Relaxed structures from a DFT study of an ordered monolayer of the thiol C10H5F17S (R-SH → RS* + H*, R = 1H,1H,2H,2H-perfluorodecyl, H* on a surface anion) on bare tetragonal SrTiO3(001), TiO2-ended

They can include metastable forms, forms that only their symmetry keeps from distorting, and reference structures, such as a clean host or a free molecule. Many lattices were held, and may come from another functional. Learned potentials proposed many of the starting structures, and made any amorphous part.

A slab (10 C, 17 F, 5 H, 16 O, 1 S, 4 Sr and 6 Ti atoms), relaxed in rev-vdW-DF2 with the first 10 atoms held:
59
Lattice="5.5023 0 0 0 5.5023 0 0 0 42" pbc="T T F"
O 1.368 1.44 1.019
O 4.113 1.425 1.011
O 1.376 4.192 1.007
O 4.133 4.176 1
Ti 2.747 2.672 1.094
Ti 5.495 5.42 1.092
Sr 5.501 2.709 2.84
Sr 2.739 5.46 2.839
O 5.492 0.015 2.94
O 2.755 2.787 2.94
O 4.251 1.51 4.836
O 1.467 1.278 4.912
O 4.009 4.268 4.933
Ti 5.487 5.482 4.873
Ti 2.773 2.703 5.002
O 1.259 4.06 5.024
Sr 2.753 0.002 6.869
O 5.335 0.135 6.907
O 2.837 2.611 6.886
Sr 0.015 2.75 6.887
O 1.393 4.183 8.587
Ti 0.085 5.493 8.713
O 1.198 1.415 8.86
O 4.192 3.934 8.863
Ti 2.732 2.878 9.043
O 3.879 1.057 9.186
H 3.315 0.496 9.763
H 0.452 2.006 11.035
S 2.556 3.187 11.354
C 0.954 2.477 11.891
H 0.322 3.305 12.241
F 4.787 0.116 12.594
H 1.823 0.633 12.692
C 1.199 1.479 13.028
C 5.394 0.92 13.557
F 4.505 1.935 13.837
H 1.73 1.974 13.856
F 0.752 4.424 14.499
F 3.484 4.447 14.749
C 0.074 0.062 14.853
C 4.271 5.155 15.614
F 0.856 0.779 15.717
F 3.615 0.79 15.982
F 5.126 3.134 16.551
F 2.39 3.2 16.891
C 4.507 4.293 16.911
C 3.202 3.935 17.707
F 5.325 4.995 17.749
F 2.569 5.093 18.043
F 4.13 1.983 18.732
F 1.397 1.896 19.01
C 3.446 3.124 19.032
C 2.144 2.72 19.798
F 4.196 3.886 19.881
F 1.423 3.844 20.084
F 3.148 0.88 20.996
C 2.378 1.977 21.158
F 1.172 1.592 21.637
F 2.96 2.792 22.063

A slab (10 C, 17 F, 5 H, 16 O, 1 S, 4 Sr and 6 Ti atoms), relaxed in rev-vdW-DF2 with the first 10 atoms held:
59
Lattice="5.5023 0 0 0 5.5023 0 0 0 42" pbc="T T F"
O 1.368 1.44 1.019
O 4.113 1.425 1.011
O 1.376 4.192 1.007
O 4.133 4.176 1
Ti 2.747 2.672 1.094
Ti 5.495 5.42 1.092
Sr 5.501 2.709 2.84
Sr 2.739 5.46 2.839
O 5.492 0.015 2.94
O 2.755 2.787 2.94
O 1.464 1.287 4.822
Ti 5.47 0.021 4.874
O 4.223 1.448 4.896
O 1.317 4.071 4.947
Ti 2.695 2.733 5.001
O 4.087 4.206 5.041
Sr 2.709 0.016 6.862
O 0.135 0.164 6.909
O 2.682 2.594 6.881
Sr 5.44 2.79 6.873
Ti 5.42 0.028 8.723
O 1.275 3.95 8.746
O 4.073 4.211 8.664
O 4.318 1.445 8.859
Ti 2.757 2.916 9.037
O 1.634 1.072 9.241
H 2.239 0.472 9.736
H 0.702 2.313 11.156
S 2.942 3.265 11.344
C 1.308 2.72 11.977
H 0.79 3.602 12.377
F 5.088 0.336 12.641
H 2.106 0.819 12.721
C 1.515 1.678 13.084
C 0.183 1.158 13.593
F 4.816 2.2 13.82
H 2.067 2.126 13.924
F 3.856 4.513 14.716
F 1.098 4.762 14.685
C 0.304 0.354 14.926
C 4.471 5.368 15.582
F 3.671 0.955 15.772
F 0.939 1.168 15.824
F 2.742 3.236 16.806
F 5.466 3.583 16.82
C 4.643 4.66 16.978
C 3.305 4.164 17.631
F 2.465 5.232 17.746
F 5.218 0.049 17.835
F 1.579 2.069 18.91
F 4.31 2.456 18.971
C 3.467 3.525 19.06
C 2.131 3.029 19.704
F 1.267 4.082 19.809
F 4.005 4.454 19.902
F 3.102 1.354 21.14
C 2.267 2.415 21.138
F 1.04 2.001 21.533
F 2.717 3.332 22.023

A slab (10 C, 17 F, 5 H, 16 O, 1 S, 4 Sr and 6 Ti atoms), relaxed in rev-vdW-DF2 with the first 10 atoms held:
59
Lattice="5.5023 0 0 0 5.5023 0 0 0 42" pbc="T T F"
O 1.368 1.44 1.019
O 4.113 1.425 1.011
O 1.376 4.192 1.007
O 4.133 4.176 1
Ti 2.747 2.672 1.094
Ti 5.495 5.42 1.092
Sr 5.501 2.709 2.84
Sr 2.739 5.46 2.839
O 5.492 0.015 2.94
O 2.755 2.787 2.94
O 1.252 4.031 4.832
O 1.432 1.283 4.89
O 4.03 4.219 4.949
Ti 0.045 5.492 4.872
O 4.195 1.441 5.037
Ti 2.767 2.772 5.006
Sr 2.793 0.052 6.876
Sr 0.027 2.778 6.867
O 2.591 2.823 6.879
O 0.151 5.37 6.911
Ti 0.024 0.081 8.725
O 4.203 1.424 8.668
O 3.95 4.223 8.753
O 1.437 1.188 8.855
Ti 2.914 2.744 9.044
O 1.073 3.871 9.242
H 0.473 3.267 9.738
H 2.296 4.792 11.165
S 3.261 2.557 11.349
C 2.723 4.194 11.982
H 3.612 4.72 12.359
F 0.395 0.431 12.674
H 0.843 3.392 12.76
C 1.706 3.985 13.109
C 1.187 5.309 13.634
F 2.228 0.667 13.906
H 2.171 3.431 13.939
F 4.695 4.472 14.599
F 4.698 1.736 14.787
C 0.333 5.159 14.934
C 5.423 0.978 15.663
F 1.056 4.4 15.814
F 1.057 1.654 16.001
F 3.421 0.128 16.645
F 3.478 2.878 16.899
C 4.579 0.768 16.975
C 4.213 2.089 17.738
F 5.299 5.483 17.827
F 5.368 2.734 18.062
F 2.236 1.217 18.762
F 2.229 3.957 19.01
C 3.393 1.873 19.062
C 3.018 3.191 19.816
F 4.132 1.109 19.919
F 4.158 3.878 20.116
F 1.132 2.247 20.992
C 2.249 2.986 21.165
F 1.893 4.206 21.633
F 3.034 2.384 22.083

A slab (20 C, 34 F, 10 H, 48 O, 2 S, 12 Sr and 18 Ti atoms), relaxed in rev-vdW-DF2 with the first 30 atoms held:
144
Lattice="-5.5023 11.0046 0 -5.5023 -5.5023 0 0 0 42" pbc="T T F"
O -4.134 -4.062 1.019
O -6.871 -1.326 1
O -4.126 -1.311 1.007
O -1.369 -1.326 1
O -6.892 1.425 1.011
O -4.134 1.44 1.019
O -1.39 1.425 1.011
O -9.629 4.192 1.007
O -6.871 4.176 1
O -4.126 4.192 1.007
O -6.892 6.927 1.011
O -4.134 6.943 1.019
Ti -5.51 -0.082 1.092
Ti -8.258 2.672 1.094
Ti -2.755 2.672 1.094
Ti -5.51 5.42 1.092
Ti -8.258 8.175 1.094
Ti -5.51 10.922 1.092
Sr -5.503 -2.794 2.84
Sr -2.763 -0.042 2.839
Sr -5.503 2.709 2.84
Sr -8.266 5.46 2.839
Sr -2.763 5.46 2.839
Sr -5.503 8.211 2.84
O -2.747 -2.715 2.94
O -5.512 0.015 2.94
O -0.01 0.015 2.94
O -8.249 2.787 2.94
O -2.747 2.787 2.94
O -5.512 5.518 2.94
O -4.009 1.259 4.82
O -9.49 6.765 4.845
O -3.991 6.759 4.821
Ti -2.794 -2.769 4.897
O -4.238 -1.486 4.932
O -1.489 -1.262 4.948
Ti -5.518 -0.006 4.892
O -6.752 1.499 4.921
O -1.244 1.513 4.902
Ti -8.317 2.715 4.907
O -9.707 4.005 4.913
O -4.237 4.051 4.94
Ti -5.546 5.505 4.903
O -6.745 7.005 4.894
O -6.966 -1.243 5.025
Ti -0.043 0.009 4.967
Ti -2.784 2.708 4.992
O -6.966 4.244 5.072
O -10.943 5.526 6.835
Sr -2.716 0.017 6.947
O -5.344 0.157 6.904
O -8.382 2.571 6.932
O -2.855 2.628 6.874
Sr -5.514 2.778 6.863
Sr -8.385 5.531 6.926
Sr -2.793 5.467 6.859
O -5.369 5.707 6.925
O -8.274 8.176 6.872
Sr -5.584 8.366 6.917
Sr -5.546 -2.812 6.961
O -6.906 -1.327 8.629
O -6.91 4.165 8.605
Ti -2.828 -2.737 8.737
O -1.408 -1.368 8.698
Ti -5.571 0.006 8.715
Ti -5.609 5.519 8.738
O -4.146 -1.414 8.823
O -6.75 1.401 8.849
O -1.345 1.395 8.785
Ti -8.251 2.836 8.763
O -9.639 3.977 8.847
O -4.197 4.021 8.761
O -9.539 6.826 8.838
O -6.753 6.913 8.915
Ti -0.136 0.053 9.036
Ti -2.757 2.906 9.021
O -3.989 1.199 9.304
O -3.911 6.646 9.307
H -3.301 6.016 9.749
H -3.373 0.608 9.793
H -5.583 -2.494 10.765
H -8.448 5.39 10.97
H -6.139 -0.821 11.125
F -7.625 2.937 11.083
H -4.678 8.959 11.222
S -2.435 3.111 11.349
F -5.799 5.021 11.308
C -6.191 -1.881 11.445
S -0.303 0.095 11.382
C -10.114 4.319 11.901
C -8.697 4.904 11.929
C -7.679 3.832 12.193
F -3.394 -2.332 12.257
F -4.122 -0.237 12.404
F -5.431 3.142 12.447
C -6.193 4.263 12.405
H -8.622 5.673 12.715
C -5.675 -1.991 12.877
H -4.898 9.487 12.907
C -4.245 -1.496 12.968
F -3.767 5.813 12.991
H -5.701 -3.043 13.206
F -8.023 3.032 13.248
F -6.439 6.389 13.461
H -6.297 -1.396 13.563
C -5.927 5.138 13.688
F -6.953 9.205 14.006
F -2.139 0.325 14.087
C -4.414 5.286 14.073
C -3.738 -1.403 14.443
F -3.909 4.052 14.357
C -2.271 -0.911 14.648
F -7.313 0.765 14.724
F -6.591 4.584 14.74
F -3.843 -2.651 15.006
F -4.469 7.49 14.989
F -4.586 -0.556 15.107
F -10.547 4.974 15.307
C -4.138 6.21 15.32
C -8.14 0.642 15.806
F -6.11 -4.228 16.05
C -1.776 -0.809 16.137
F -5.439 2.056 16.231
C -0.396 -0.057 16.266
F -7.933 -0.581 16.376
F -7.991 2.974 16.362
F -4.927 5.814 16.362
F -7.146 8.935 16.647
F -8.66 6.17 16.776
F -2.696 -0.129 16.881
C -7.738 1.73 16.857
C -6.227 1.716 17.275
F -5.852 0.504 17.736
C -10.705 5.282 17.662
F -4.77 9.497 17.794
C -9.478 6.239 17.869
F -4.427 -3.488 18.01
F -8.486 1.538 17.983
F -6.051 2.627 18.259
F -0.616 0.039 18.641
F -7.941 4.748 18.972
C -8.597 5.917 19.121
F -7.685 6.905 19.266
F -9.356 5.857 20.239

A slab (20 C, 34 F, 10 H, 48 O, 2 S, 12 Sr and 18 Ti atoms), relaxed in rev-vdW-DF2 with the first 30 atoms held:
144
Lattice="-5.5023 11.0046 0 -5.5023 -5.5023 0 0 0 42" pbc="T T F"
O -4.134 -4.062 1.019
O -6.871 -1.326 1
O -4.126 -1.311 1.007
O -1.369 -1.326 1
O -6.892 1.425 1.011
O -4.134 1.44 1.019
O -1.39 1.425 1.011
O -9.629 4.192 1.007
O -6.871 4.176 1
O -4.126 4.192 1.007
O -6.892 6.927 1.011
O -4.134 6.943 1.019
Ti -5.51 -0.082 1.092
Ti -8.258 2.672 1.094
Ti -2.755 2.672 1.094
Ti -5.51 5.42 1.092
Ti -8.258 8.175 1.094
Ti -5.51 10.922 1.092
Sr -5.503 -2.794 2.84
Sr -2.763 -0.042 2.839
Sr -5.503 2.709 2.84
Sr -8.266 5.46 2.839
Sr -2.763 5.46 2.839
Sr -5.503 8.211 2.84
O -2.747 -2.715 2.94
O -5.512 0.015 2.94
O -0.01 0.015 2.94
O -8.249 2.787 2.94
O -2.747 2.787 2.94
O -5.512 5.518 2.94
O -3.998 6.765 4.849
O -1.495 -1.255 4.95
O -6.989 -1.229 4.931
Ti -5.519 -0.033 4.893
O -4.015 1.265 4.866
O -6.753 1.519 4.915
O -1.24 1.519 4.884
Ti -8.298 2.696 4.903
O -9.707 4.014 4.913
Ti -5.544 5.484 4.905
O -9.494 6.775 4.852
O -6.747 7.014 4.866
Ti -8.283 8.217 4.899
O -4.238 -1.487 4.961
Ti -0.049 0 4.964
Ti -2.764 2.699 4.981
O -4.258 4.06 4.981
O -6.976 4.258 5.061
O -2.758 2.701 6.846
O -10.948 5.526 6.833
O -5.477 0.077 6.876
O -8.378 2.603 6.94
Sr -5.463 2.688 6.908
Sr -2.762 5.423 6.87
Sr -8.392 5.496 6.877
O -8.198 8.128 6.894
Sr -5.572 8.376 6.859
Sr -5.572 -2.806 6.968
Sr -2.742 0.02 6.993
O -5.466 5.782 6.965
Ti -2.876 -2.726 8.746
O -6.904 -1.324 8.704
Ti -5.61 -0.003 8.72
O -4.183 4.142 8.71
O -6.945 4.229 8.671
Ti -5.496 5.382 8.746
O -6.885 9.618 8.715
O -4.145 -1.409 8.781
O -6.842 1.409 8.849
O -1.306 1.385 8.78
Ti -8.251 2.823 8.765
O -9.479 6.802 8.822
O -4.097 1.38 8.885
O -9.671 3.973 8.858
Ti -0.105 -0.014 9.037
Ti -2.783 2.652 9.029
O -6.654 7.028 9.307
O -3.955 6.715 9.39
H -6.056 7.674 9.741
H -3.292 6.1 9.774
H -5.72 -2.359 10.836
F -7.656 2.832 11.147
H -6.515 -0.786 11.176
H -8.342 5.312 11.164
H -4.645 8.937 11.228
S -0.215 0.105 11.378
S -2.56 2.88 11.355
C -6.42 -1.837 11.505
F -5.716 4.681 11.566
C -10.107 4.275 11.936
C -8.668 4.786 12.078
F -3.633 -2.282 12.332
F -4.333 -0.176 12.262
C -7.725 3.639 12.319
C -6.23 3.961 12.629
F -5.559 2.783 12.711
C -5.894 -1.868 12.939
H -8.6 5.501 12.914
H -4.974 9.418 12.906
C -4.462 -1.363 12.961
H -5.895 -2.898 13.328
F -8.173 2.787 13.295
F -3.665 5.109 13.518
H -6.512 -1.243 13.603
F -6.281 6.121 13.622
F -1.677 -1.663 13.899
F -2.239 0.503 13.942
C -5.991 4.819 13.932
C -3.929 -1.097 14.406
C -2.423 -0.71 14.538
C -4.533 4.73 14.507
F -4.686 -0.081 14.93
F -4.297 3.434 14.858
F -6.855 4.409 14.909
F -10.734 5.279 14.975
F -4.141 -2.226 15.157
F -7.562 0.953 15.318
F -4.631 6.907 15.515
C -4.25 5.622 15.769
F -6.205 -4.032 16.032
C -1.868 -0.617 16.005
C -0.476 0.125 16.068
F -2.202 4.384 16.09
C -8.23 0.139 16.186
F -8.744 6.402 16.378
F -7.222 9.122 16.5
F -2.747 0.059 16.797
F -4.988 5.141 16.812
F -6.116 2.113 17.242
F -10.174 4.014 17.233
C -10.638 5.293 17.345
C -7.99 0.65 17.647
C -9.408 6.24 17.563
F -5.682 0.008 17.72
F -8.768 1.749 17.873
F -4.35 -3.551 17.995
C -6.511 1.046 17.967
F -7.694 4.647 18.128
F -0.446 -0.124 18.439
F -2.845 5.168 18.52
C -8.362 5.719 18.604
F -7.471 6.705 18.85
F -6.43 1.366 19.279
F -8.971 5.38 19.763

A slab (20 C, 34 F, 10 H, 48 O, 2 S, 12 Sr and 18 Ti atoms), relaxed in rev-vdW-DF2 with the first 30 atoms held:
144
Lattice="-5.5023 11.0046 0 -5.5023 -5.5023 0 0 0 42" pbc="T T F"
O -4.134 -4.062 1.019
O -6.871 -1.326 1
O -4.126 -1.311 1.007
O -1.369 -1.326 1
O -6.892 1.425 1.011
O -4.134 1.44 1.019
O -1.39 1.425 1.011
O -9.629 4.192 1.007
O -6.871 4.176 1
O -4.126 4.192 1.007
O -6.892 6.927 1.011
O -4.134 6.943 1.019
Ti -5.51 -0.082 1.092
Ti -8.258 2.672 1.094
Ti -2.755 2.672 1.094
Ti -5.51 5.42 1.092
Ti -8.258 8.175 1.094
Ti -5.51 10.922 1.092
Sr -5.503 -2.794 2.84
Sr -2.763 -0.042 2.839
Sr -5.503 2.709 2.84
Sr -8.266 5.46 2.839
Sr -2.763 5.46 2.839
Sr -5.503 8.211 2.84
O -2.747 -2.715 2.94
O -5.512 0.015 2.94
O -0.01 0.015 2.94
O -8.249 2.787 2.94
O -2.747 2.787 2.94
O -5.512 5.518 2.94
O -3.986 6.752 4.826
Ti -2.774 -2.774 4.898
O -4.261 -1.492 4.901
O -6.997 -1.217 4.937
O -1.505 -1.243 4.935
Ti -5.508 -0.036 4.894
O -4.003 1.25 4.883
O -1.232 1.528 4.903
Ti -8.298 2.691 4.895
O -9.718 3.998 4.913
O -4.27 4.037 4.932
Ti -5.532 5.466 4.905
O -9.481 6.766 4.872
O -6.752 7.027 4.935
Ti -0.03 -0.008 4.968
O -6.737 1.522 4.952
Ti -2.755 2.703 4.98
O -6.989 4.266 5.06
O -2.782 2.739 6.845
O -10.96 5.52 6.831
O -2.813 -2.71 6.9
O -5.412 0.009 6.924
O -8.395 2.577 6.923
Sr -5.439 2.706 6.923
Sr -2.755 5.405 6.872
Sr -8.366 5.526 6.908
O -5.372 5.694 6.921
Sr -5.574 8.36 6.895
Sr -5.569 -2.815 6.958
Sr -2.732 0.028 6.963
O -6.813 -1.378 8.745
O -1.388 -1.374 8.749
Ti -8.284 2.842 8.719
O -6.876 4.125 8.671
Ti -5.525 5.435 8.724
O -4.103 -4.054 8.784
Ti -5.648 0.032 8.763
O -1.372 1.37 8.76
O -9.628 4.064 8.787
O -4.125 4.211 8.777
Ti -8.21 8.137 8.758
O -6.908 1.365 8.886
O -4.141 1.427 8.911
O -6.819 6.899 8.852
Ti -0.135 0.024 9.032
Ti -2.814 2.691 9.067
O -4.003 -1.231 9.248
O -4.023 6.806 9.408
H -3.393 -0.624 9.725
H -3.369 6.157 9.753
H -8.352 4.631 10.819
H -5.774 -2.298 10.871
H -5.008 8.792 11.228
H -6.628 -0.83 11.439
S -0.114 0.128 11.362
S -2.594 2.768 11.394
C -6.476 -1.909 11.621
C -8.676 4.254 11.802
F -5.94 4.95 11.827
C -10.201 4.131 11.866
H -8.233 3.252 11.967
F -3.762 -1.388 12.207
F -8.226 6.51 12.492
C -8.082 5.179 12.847
H -5.011 9.409 12.894
C -5.896 -2.123 13.021
H -5.577 -3.169 13.14
F -5.116 0.115 13.136
C -6.558 4.938 13.065
C -4.705 -1.206 13.214
F -5.535 7.079 13.19
F -6.387 3.694 13.601
F -3.808 4.764 13.708
H -6.632 -1.89 13.808
F -1.621 -1.219 14.047
C -5.839 5.995 13.972
F -8.401 1.645 14.091
F -8.707 5.007 14.064
F -2.787 0.67 14.156
C -3.943 -1.401 14.556
C -4.514 5.48 14.633
F -3.614 -2.723 14.668
C -2.623 -0.562 14.711
F -6.679 6.395 14.966
C -3.601 6.647 15.156
F -5.933 -4.436 15.391
F -6.006 1.589 15.493
F -4.795 -1.086 15.584
F -4.837 4.663 15.676
F -4.388 7.634 15.666
F -7.54 -0.494 15.904
F -5.357 10.064 16.139
C -2.169 -0.369 16.197
C -0.685 0.121 16.343
C -8.086 0.707 16.262
F -7.434 3.008 16.43
C -6.925 1.74 16.484
F -2.986 0.554 16.787
F -2.292 -1.561 16.851
F -9.144 6.672 16.978
F -3.261 6.051 17.436
C -5.87 -4.76 17.749
F -6.356 -3.484 17.782
F -5.07 2.356 17.831
C -6.184 1.59 17.853
F -5.827 0.302 18.061
C -9.841 6.276 18.083
F -9.44 5.019 18.431
F -0.998 0.007 18.713
F -4.128 -2.478 18.913
F -6.966 2.002 18.874
C -3.953 -3.77 19.256
F -8.152 7.044 19.563
F -4.702 -4.041 20.35

A slab (20 C, 34 F, 10 H, 48 O, 2 S, 12 Sr and 18 Ti atoms), relaxed in rev-vdW-DF2 with the first 30 atoms held:
144
Lattice="-5.5023 11.0046 0 -5.5023 -5.5023 0 0 0 42" pbc="T T F"
O -4.134 -4.062 1.019
O -6.871 -1.326 1
O -4.126 -1.311 1.007
O -1.369 -1.326 1
O -6.892 1.425 1.011
O -4.134 1.44 1.019
O -1.39 1.425 1.011
O -9.629 4.192 1.007
O -6.871 4.176 1
O -4.126 4.192 1.007
O -6.892 6.927 1.011
O -4.134 6.943 1.019
Ti -5.51 -0.082 1.092
Ti -8.258 2.672 1.094
Ti -2.755 2.672 1.094
Ti -5.51 5.42 1.092
Ti -8.258 8.175 1.094
Ti -5.51 10.922 1.092
Sr -5.503 -2.794 2.84
Sr -2.763 -0.042 2.839
Sr -5.503 2.709 2.84
Sr -8.266 5.46 2.839
Sr -2.763 5.46 2.839
Sr -5.503 8.211 2.84
O -2.747 -2.715 2.94
O -5.512 0.015 2.94
O -0.01 0.015 2.94
O -8.249 2.787 2.94
O -2.747 2.787 2.94
O -5.512 5.518 2.94
O -3.989 1.254 4.844
O -4.257 -1.498 4.887
O -1.519 -1.231 4.894
Ti -5.517 -0.035 4.893
O -6.721 1.488 4.941
O -1.263 1.54 4.912
Ti -2.778 2.695 4.907
O -9.762 4.003 4.9
O -4.256 4.021 4.912
O -6.994 4.274 4.942
Ti -5.527 5.476 4.892
O -3.996 6.742 4.869
O -9.484 6.772 4.927
O -6.741 7.041 4.943
Ti -8.246 8.219 4.904
O -6.991 -1.236 5.048
Ti -8.288 2.715 4.983
Ti -5.501 10.947 4.968
Sr -5.483 -2.847 6.84
O -0.028 0.026 6.842
O -8.279 2.73 6.845
O -2.778 -2.641 6.931
O -5.251 0.049 6.929
Sr -2.66 -0.039 6.852
O -2.91 2.663 6.911
Sr -5.585 2.77 6.886
O -5.481 5.552 6.89
Sr -2.83 5.55 6.901
Sr -8.302 5.441 6.976
Sr -5.482 8.281 7.026
O -6.748 -1.459 8.679
Ti -5.628 0.022 8.708
O -6.901 1.289 8.689
Ti -2.675 2.763 8.747
O -9.58 4.206 8.745
Ti -5.501 5.411 8.737
O -4.214 -3.956 8.766
O -1.586 1.32 8.769
O -6.8 4.095 8.801
O -4.049 4.228 8.796
O -6.934 6.862 8.845
Ti -8.238 8.131 8.79
O -4.17 6.951 8.911
O -6.825 9.622 8.922
Ti -8.376 2.766 9.037
Ti -5.541 10.947 9.021
O -3.941 -1.081 9.211
O -4.342 1.608 9.318
H -3.298 -0.5 9.675
H -4.953 2.255 9.738
H -7.947 -0.034 10.549
F -2.643 3.153 11.164
S -5.323 -5.103 11.289
H -6.085 8.564 11.264
S -7.997 2.734 11.366
H -2.123 -0.328 11.491
F -3.042 -2.836 11.607
C -8.076 -0.025 11.643
F -4.593 4.181 11.591
H -4.361 6.711 11.623
C -8.84 1.247 12.025
C -3.263 4.163 11.95
C -1.198 -0.497 12.065
H -7.075 -0.043 12.11
C -6.409 9.011 12.22
F -7.514 5.93 12.282
F -3.845 1.452 12.721
C -7.654 8.291 12.684
H -5.602 8.864 12.948
H -1.347 -0.047 13.056
H -8.901 1.37 13.116
C -7.434 6.852 13.284
C -3.187 3.646 13.419
F -2.813 -1.964 13.638
C -4.044 2.366 13.722
F -5.359 2.72 13.729
F -1.876 3.388 13.711
F -6.164 6.784 13.809
F -9.213 4.305 13.893
F -4.188 -4.165 14.107
F -3.625 4.655 14.236
F -5.199 -0.093 14.437
C -8.422 6.477 14.446
F -7.173 4.456 14.764
C -8.441 4.955 14.814
F -2.506 1.025 14.95
C -3.703 1.664 15.087
C -4.821 0.643 15.529
F -8.038 7.173 15.562
F -8.737 2.334 15.717
F -5.306 8.64 15.809
F -5.465 -2.363 15.93
F -5.891 1.371 15.963
F -3.579 2.608 16.065
C -9.025 4.658 16.242
F -3.26 -0.995 16.349
C -9.569 3.191 16.383
F -10.057 5.515 16.498
C -4.418 -0.354 16.671
C -5.499 -1.46 16.95
F -6.745 -0.901 17.002
F -4.876 6.021 17.122
F -8.043 4.857 17.168
F -4.213 0.376 17.81
C -4.181 8.2 17.864
F -6.423 7.348 17.957
C -5.132 6.971 18.054
F -6.15 -3.294 18.302
C -5.289 -2.252 18.282
F -8.442 2.343 18.302
F -4.027 -2.728 18.366
F -4.657 9.213 18.647
F -4.929 6.441 19.28
F -5.537 -1.469 19.354

A slab (10 C, 17 F, 5 H, 32 O, 1 S, 8 Sr and 12 Ti atoms), relaxed in rev-vdW-DF2 with the first 20 atoms held:
85
Lattice="5.5023 0 0 0 11.0046 0 0 0 42" pbc="T T F"
O 1.368 1.44 1.019
O 4.113 1.425 1.011
O 1.376 4.192 1.007
O 4.133 4.176 1
O 1.368 6.943 1.019
O 4.113 6.927 1.011
O 1.376 9.694 1.007
O 4.133 9.678 1
Ti 2.747 2.672 1.094
Ti 5.495 5.42 1.092
Ti 2.747 8.175 1.094
Ti 5.495 10.922 1.092
Sr 5.501 2.709 2.84
Sr 2.739 5.46 2.839
Sr 5.501 8.211 2.84
Sr 2.739 10.963 2.839
O 5.492 0.015 2.94
O 2.755 2.787 2.94
O 5.492 5.518 2.94
O 2.755 8.289 2.94
O 1.515 1.274 4.877
O 4.262 1.545 4.88
Ti 2.746 2.673 4.909
O 3.994 4.289 4.938
Ti 5.466 5.458 4.904
O 1.509 6.765 4.889
O 4.272 7.038 4.853
Ti 2.74 8.196 4.894
O 1.243 4.042 4.986
O 1.269 9.504 4.97
O 3.988 9.765 4.958
Ti 5.471 10.959 4.993
O 0.002 0.075 6.848
O 2.762 2.713 6.887
Sr 2.7 5.435 6.887
O 5.436 5.666 6.914
O 2.836 8.096 6.913
Sr 5.459 8.287 6.889
Sr 5.489 2.663 6.954
Sr 2.711 10.988 6.968
O 1.338 4.117 8.722
Ti 0.02 5.386 8.747
Ti 2.625 8.262 8.746
O 1.375 9.594 8.695
O 4.161 1.461 8.829
Ti 2.729 2.659 8.768
O 4.087 4.257 8.793
O 4.114 9.678 8.768
O 1.414 1.378 8.871
O 1.498 6.838 8.917
Ti 5.402 10.963 9.021
O 4.359 7.092 9.243
H 4.98 7.727 9.663
H 0.261 2.5 10.914
F 2.741 3.111 11.17
F 3.108 5.7 11.231
H 2.017 0.623 11.417
S 5.299 10.664 11.354
F 0.49 5.006 11.463
C 0.637 2.243 11.917
F 2.739 8.019 11.927
C 1.087 0.78 11.985
C 1.793 3.156 12.228
C 1.386 4.648 12.454
C 2.553 5.681 12.465
H 5.329 2.437 12.641
F 0.789 7.31 12.696
C 2.139 7.179 12.829
H 1.278 0.505 13.029
F 2.489 2.749 13.34
F 3.489 5.228 13.356
F 0.736 4.705 13.654
F 2.96 9.947 13.865
F 3.938 7.547 14.337
C 2.579 7.64 14.261
F 0.878 9.333 14.347
C 2.195 9.112 14.629
F 2.008 6.798 15.176
F 1.401 0.631 15.845
F 3.6 0.559 15.926
C 2.42 9.477 16.138
C 2.466 0.013 16.412
F 3.598 8.95 16.582
F 1.397 8.953 16.872
F 2.427 0.219 17.746

A slab (10 C, 17 F, 5 H, 32 O, 1 S, 8 Sr and 12 Ti atoms), relaxed in rev-vdW-DF2 with the first 20 atoms held:
85
Lattice="5.5023 0 0 0 11.0046 0 0 0 42" pbc="T T F"
O 1.368 1.44 1.019
O 4.113 1.425 1.011
O 1.376 4.192 1.007
O 4.133 4.176 1
O 1.368 6.943 1.019
O 4.113 6.927 1.011
O 1.376 9.694 1.007
O 4.133 9.678 1
Ti 2.747 2.672 1.094
Ti 5.495 5.42 1.092
Ti 2.747 8.175 1.094
Ti 5.495 10.922 1.092
Sr 5.501 2.709 2.84
Sr 2.739 5.46 2.839
Sr 5.501 8.211 2.84
Sr 2.739 10.963 2.839
O 5.492 0.015 2.94
O 2.755 2.787 2.94
O 5.492 5.518 2.94
O 2.755 8.289 2.94
O 1.537 6.734 4.842
O 1.532 1.249 4.862
O 4.266 1.534 4.909
Ti 2.699 2.707 4.903
O 1.271 4.016 4.923
Ti 5.465 5.505 4.899
O 4.284 7.014 4.909
Ti 2.696 8.241 4.9
O 1.257 9.483 4.917
O 4.033 4.266 5
O 3.99 9.747 4.995
Ti 5.449 11.003 4.998
O 0.055 0.053 6.848
O 2.678 2.713 6.896
Sr 2.715 5.479 6.865
O 0.115 5.624 6.912
O 2.688 8.096 6.906
Sr 5.452 8.331 6.913
Sr 2.703 0.033 6.982
Sr 5.458 2.713 6.955
O 4.14 4.141 8.74
Ti 5.393 5.483 8.742
Ti 2.761 8.375 8.743
O 1.368 9.526 8.736
O 4.105 9.647 8.723
O 4.12 1.398 8.781
Ti 2.67 2.748 8.764
O 1.4 4.122 8.841
O 1.375 1.346 8.907
O 4.24 6.905 8.863
Ti 5.435 0.072 9.035
O 1.566 6.739 9.277
H 2.201 6.074 9.623
H 0.388 2.525 11.099
F 2.906 3.03 11.207
H 2.112 0.568 11.37
F 3.425 5.596 11.38
S 5.35 10.702 11.363
F 0.77 4.965 11.65
C 1.222 0.719 11.999
C 0.829 2.199 12.056
F 3.057 7.911 12.064
C 2.03 3.068 12.325
C 1.673 4.565 12.607
C 2.859 5.579 12.625
H 0.079 2.373 12.846
F 1.115 7.231 12.878
H 1.458 0.357 13.008
C 2.465 7.089 12.982
F 2.78 2.611 13.38
F 3.791 5.113 13.504
F 1.062 4.611 13.829
F 3.319 9.863 13.972
C 2.931 7.558 14.403
F 4.289 7.45 14.464
F 1.244 9.269 14.498
C 2.565 9.041 14.759
F 2.361 6.734 15.335
F 1.9 0.606 15.904
F 4.093 0.441 16.034
C 2.819 9.418 16.262
C 2.925 10.961 16.506
F 3.98 8.853 16.706
F 1.785 8.943 17.012
F 2.868 0.195 17.834
